DFT results

formula & symmetry & case & method & remark & result \\
\hline
ordered Ga0.8Al0.2As0.2P0.8 & #44 & sheared by +2.25% between the [100] and [010] axes & DFT-PBEsol & - & directionally averaged hole effective mass (harmonic mean) 0.218 m0; elastic strain energy 1.134 meV per atom; τ_shear 0.780 GPa \\
pyrochlore calcium pyrotantalate & - & uniaxially strained by +1.6% along [111] & DFT (r2SCAN) & - & directionally averaged hole effective mass (harmonic mean) 1.738 m0; elastic strain energy 2.734 meV per atom; longitudinal stress in uniaxial tension (+) or compression (−) 4.508 GPa \\
sodium bismuth titanate & #146 & (0001)-plane biaxial strain: +1.2% & DFT (r2SCAN) & doubtful & directionally averaged hole effective mass (harmonic mean) 2.490 m0 \\
AlSr2BaO4F & #140 & (110)-plane biaxial strain: -2.4% & DFT (r2SCAN) & - & directionally averaged hole effective mass (harmonic mean) 1.795 m0; elastic strain energy 11.71 meV per atom; average of the two in-plane principal stresses (tension taken as positive) -5.473 GPa \\
Zn3P2O8 & #2 & uniaxially strained by -2.25% along [010] & N12 & - & directionally averaged hole effective mass (harmonic mean) 2.127 m0 \\
ScGaNb2O8 & P-1 & +3% biaxial strain in the (010) plane & DFT (r2SCAN) & - & directionally averaged hole effective mass (harmonic mean) 2.027 m0; elastic strain energy 20.77 meV per atom; average of the two in-plane principal stresses (tension taken as positive) 10.00 GPa \\
Pb2Lu2O5 & P4/mmm & on the lattice of Ba2Lu2O5 & mBJ & - & directionally averaged hole effective mass (harmonic mean) 1.060 m0 \\
Cu2HgZrS2Te2 & C2 & - & DFT-PBEsol & doubtful: the gap is so narrow that the bands may be inverted & directionally averaged hole effective mass (harmonic mean) 0.519 m0 \\
Ge3C4 & #12 & - & GFN1-xTB (tight binding) & - & directionally averaged hole effective mass (harmonic mean) 0.311 m0 \\
ordered In0.2Al0.8Sb0.4As0.6 & #119 & - & r2SCAN+SOC & - & directionally averaged hole effective mass (harmonic mean) 0.183 m0 \\
NiPtO4 & P-3m1 & - & rVV10 & doubtful: the gap is so narrow that the bands may be inverted & directionally averaged hole effective mass (harmonic mean) 2.333 m0 \\
Na2Mg2AsP & P-4m2 & - & PBEsol+D3 & - & directionally averaged hole effective mass (harmonic mean) 0.287 m0 \\
Rb2Cu2STe & Amm2 & - & DFT (r2SCAN) & doubtful & directionally averaged hole effective mass (harmonic mean) 0.605 m0 \\
LuKTe2 & #166 & - & DFT (r2SCAN) & - & directionally averaged hole effective mass (harmonic mean) 0.333 m0; Hill shear modulus 20.58 GPa; VRH Young's modulus 50.73 GPa; C11 64.69 GPa; C12 16.54 GPa \\
ordered K2Na0.5Li0.5BP2 & #8 & pressurized to 1 GPa & DFT (LDA) & - & directionally averaged hole effective mass (harmonic mean) 0.954 m0 \\
ordered AgIn0.5Ga0.5O2 & #164 & - & TASK & doubtful & directionally averaged hole effective mass (harmonic mean) 1.246 m0 \\
C4H4O2 & #2 & pressurized to 4 GPa & GLLB-SC & - & directionally averaged hole effective mass (harmonic mean) 2.653 m0 \\
CdBa2B2O6 & #166 & - & vdW-DF-cx & - & directionally averaged hole effective mass (harmonic mean) 1.354 m0; C11 181.9 GPa; C12 135.9 GPa; C13 57.90 GPa; C33 98.14 GPa \\
YGaN2 & C2/m & on the lattice of YInN2 & DFT-PBEsol & - & directionally averaged hole effective mass (harmonic mean) 0.321 m0 \\
CoAgRb2Cl6 & #164 & - & DFT (r2SCAN) & doubtful & directionally averaged hole effective mass (harmonic mean) 3.370 m0 \\
Ga2AlN3 & #36 & -4.5% strain along the [001] axis, no transverse cell relaxation & GLLB-SC & - & directionally averaged hole effective mass (harmonic mean) 0.610 m0 \\
silica & #9 & sheared by +4.5% between the [010] and [001] axes & DFT (r2SCAN) & doubtful: the cell isn't fully relaxed & directionally averaged hole effective mass (harmonic mean) 2.695 m0; elastic strain energy 2.643 meV per atom; τ_shear 1.258 GPa \\
NbNaS2 & #187 & ε_biax = -3% in the (0001) plane, all other strains zero & r2SCAN+D3(BJ) & - & directionally averaged hole effective mass (harmonic mean) 0.707 m0; elastic strain energy 24.78 meV per atom; average of the two in-plane principal stresses (tension taken as positive) -8.000 GPa \\
ordered In0.2Ga0.2Al0.6P & #160 & (0001)-plane biaxial strain: +2.4% & DFT-PBEsol & - & directionally averaged hole effective mass (harmonic mean) 0.305 m0; elastic strain energy 12.70 meV per atom; average of the two in-plane principal stresses (tension taken as positive) 3.891 GPa \\